Simulation summary

crystal; symmetry; case; functional; energy relative to the Immm ordering with 48% unlike pairs [meV/atom]
In2N7Sc5; No. 71; Immm-ordered, unlike-pair fraction 29%; PET-MAD-S 1.6 (machine-learned potential); -3.183